Calculated properties

Formula, Case, Theory, Remark, Result
reaction chd* → cyclo[CH2CHCHCHCHCH]* + H* on Mo(110) precovered with 2.3 acac per nm², "1.75 nm² cell, acac: acetylacetonate, chd: 1,3-cyclohexadiene", rev-vdW-DF2, the layer has a lower arrangement that the search missed, "C–H distance in the transition state, breaking bond 1.56 Å; imaginary frequency of the transition state (magnitude, rigid slab) 873 cm⁻¹; net Bader charge of the adsorbate at the transition state -1.07 e; ZPE correction to the forward barrier -0.15 eV"
CH3CH2OH* → CH2CH2OH* + H* on Rh(111) with 2.5 Me-amd per nm², "1.57 nm² cell, Me-amd: N,N'-dimethylacetamidinate", rev-vdW-DF2, -, "C–H distance in the transition state, breaking bond 1.55 Å; imaginary frequency of the transition state (magnitude, rigid slab) 691 cm⁻¹; net Bader charge of the adsorbate at the transition state -0.14 e; ZPE correction to the forward barrier -0.16 eV"
"H-transfer step from adsorbed CH3CHCH2 to the Pt(111) surface, CH3CHCH2* → CH2CHCH2* + H*", -, rev-vdW-DF2, -, "C–H distance in the transition state, breaking bond 1.53 Å; imaginary frequency of the transition state (magnitude, rigid slab) 808 cm⁻¹; net Bader charge of the adsorbate at the transition state 0.19 e; ZPE correction to the forward barrier -0.14 eV"
reaction CH3* → CH2* + H* on Si-terminated NbSi2(10-12) precovered with 7.8 CH3 per nm², cell cross-section 1.53 nm^2, rev-vdW-DF2, "the surface itself rearranges; the layer rearranges into a higher form than its reference, and a lower one may exist; may include a further rebuilding of the surface", "C–H distance in the transition state, breaking bond 1.63 Å; imaginary frequency of the transition state (magnitude, rigid slab) 1008 cm⁻¹; net Bader charge of the adsorbate at the transition state -1.11 e; ZPE correction to the forward barrier -0.14 eV"
the reaction Cu(P(CH3)3)(Cp)* → Cu(cyclo[CCHCHCHCH])(P(CH3)3)* + H* on Al-terminated θ-CuAl2(001) precovered with 16.4 H per nm², 1.83 nm² cell, rev-vdW-DF2, "the surface itself rearranges; the layer rearranges into a higher form than its reference, and a lower one may exist; may include a further rebuilding of the surface", "C–H distance in the transition state, breaking bond 1.61 Å; imaginary frequency of the transition state (magnitude, rigid slab) 1027 cm⁻¹; ZPE correction to the forward barrier -0.20 eV"
reaction acac* → CH3C(O)CHC(CH2)O* + H* on Al-terminated NiAl(100), acac: acetylacetonate, rev-vdW-DF2, -, "C–H distance in the transition state, breaking bond 1.58 Å; imaginary frequency of the transition state (magnitude, rigid slab) 893 cm⁻¹; net Bader charge of the adsorbate at the transition state -3.33 e; ZPE correction to the forward barrier -0.14 eV"
reaction Ir(EtCp)(cod)* → Ir(cyclo[C(CHCH3)CHCHCHCH])(cod)* + H* on Ir(211) precovered with 5.5 H per nm², "1.82 nm² cell, cod: 1,5-cyclooctadiene", rev-vdW-DF2, -, "C–H distance in the transition state, breaking bond 1.46 Å; imaginary frequency of the transition state (magnitude, rigid slab) 599 cm⁻¹; net Bader charge of the adsorbate at the transition state -0.06 e; ZPE correction to the forward barrier -0.16 eV"
the reaction Ru(CH2CHCH2)2(cod)* → Ru(CH2CHCH2)(CH2CCH2)(cod)* + H* on Ru(0001) precovered with 1.9 CH2CHCH2 per nm², "1.59 nm² cell, cod: 1,5-cyclooctadiene", rev-vdW-DF2, -, "C–H distance in the transition state, breaking bond 1.65 Å; imaginary frequency of the transition state (magnitude, rigid slab) 907 cm⁻¹; net Bader charge of the adsorbate at the transition state -0.51 e; ZPE correction to the forward barrier -0.19 eV"
the reaction Ni(acac)2* → Ni(CH3C(O)CHC(CH2)O)(acac)* + H* on Ni/Si-terminated NiSi(111) precovered with 5.2 Cl per nm², "1.54 nm² cell, acac: acetylacetonate", rev-vdW-DF2, "the layer rearranges into a higher form than its reference, and a lower one may exist; the search may have missed a lower arrangement of the layer", "C–H distance in the transition state, breaking bond 1.82 Å; imaginary frequency of the transition state (magnitude, rigid slab) 519 cm⁻¹; net Bader charge of the adsorbate at the transition state -1.65 e; ZPE correction to the forward barrier -0.19 eV"
reaction Ti(CH3CH(CH3)O)4* → Ti(CH3CH(CH3)O)3(CH3C(CH3)O)* + H* on Si-terminated C54-TiSi2(111) precovered with 2.8 CH3CH(CH3)O per nm², cell cross-section 1.82 nm^2, rev-vdW-DF2, the surface itself rearranges; the search may have missed a lower arrangement of the layer, "C–H distance in the transition state, breaking bond 2.12 Å; imaginary frequency of the transition state (magnitude, rigid slab) 135 cm⁻¹; net Bader charge of the adsorbate at the transition state -0.35 e; ZPE correction to the forward barrier -0.20 eV"